1. CuIn5 in P4/mmm: r²SCAN formation enthalpy 0.04 eV per atom
2. PdZr6P2 in P-62m: r²SCAN formation enthalpy -0.88 eV per atom
3. Mn2CeGe4O12 in P4/nbm: r²SCAN+U formation enthalpy -2.25 eV per atom
4. Al9Ni3Sr2 in C2/c: r²SCAN formation enthalpy -0.40 eV per atom